Calculated properties

Formula, Space group, System, Theory, Remark, Result
SiBiTe3, #148, "freestanding sheet, 2 layers", r²SCAN+D3(BJ), -, CBM depth below vacuum 3.85 eV
AlBiSe, -, sheet, r²SCAN+D3(BJ), -, computed largest E_g near the Fermi energy 1.467 eV; computed energy of the lowest unoccupied state relative to the highest occupied state 1.467 eV
Hf2Zr3N4, #164, -, SOGGA, -, N(E) within ~0.4 eV of E_F 0.457 states/eV per atom
Ta2Nb2Mn, #139, "Sc on the Ta site, 1 in 10", HSE, doubtful: it includes the strain energy of another functional's geometry, ΔE_sub 1.02 eV
SnTeS, #105, -, LDA, doubtful: it relaxed to a cell whose proportions differ from the given one's by over 8%, N(E) within ~0.4 eV of E_F 0.317 states/eV per atom; ΔE_mix vs. P42/nmc SnS2 and P42/nmc SnTe2 57.80 meV/atom
Ni7Ge2Si, #139, -, HSE, -, computed band gap 0.00 eV
InAuZrTe3, -, "(010)-oriented slab, about 8 Å thick (on the ordered crystal's own axes)", HSE, doubtful, computed E_g^dir 0.220 eV
Ti5B3Si2, #12, -, r²SCAN, -, N(E) within ~0.4 eV of E_F 0.466 states/eV per atom